Calculated properties

Sc2Be2C2S (space group P63/mmc) by diffusion Monte Carlo on cohesion (with LDA's fixed nodes) → E_coh (DMC) 5.60 eV atom⁻¹